DFT results

Formula, Symmetry, System, Method, Remark, Result
hexagonal Ga3Y10As3, P-62m, "Hf(Y) (8-fold site), Hf doping level: 10%", rev-vdW-DF2, -, density of states N(E) averaged over approximately EF ± 0.4 eV 0.781 states/eV per atom
rhombohedral Ba3As2O8, R-3m, "H(O) (2-fold site), 1-in-16 replacement", DFT-LDA, -, net magnetic moment of the simulation cell (spin only) 1 μB
tetragonal Pd2V3, I4/mmm, "Ta(V) (13-fold site), 1-in-15 replacement", r²SCAN+SOC, doubtful: it includes the strain energy of another functional's geometry, substitution energy -0.03 eV
Na4BeAlSi4O12Cl, I-4, "Cd substituting for Na, 1 in 8", HSE06 hybrid DFT, -, theoretical largest spacing between adjacent energy levels near the Fermi level 3.604 eV; theoretical E_gap (HOMO-LUMO) 1.267 eV; net magnetic moment of the simulation cell (spin only) 1 μB; maximum local spin moment 0.270 μB